First-principles data

## H-terminated Si(110) (apart from the reaction site), band of the wag of SiH2 bonded to Ge and Si (one mode per cell) at the reacting site after the step Si2H6(g) → Si2H5* + H* (at two bonded surface atoms (bare Ge and bare Ge)), simulation cell of 1.3 nm²
r2SCAN+rVV10 results
remark: not checked against measurements; this method's intensities are noisy on Si and Ge, and weak ones by twofold or more; the product may have lower forms
infrared intensity (per cell, field normal to the surface): 74 km/mol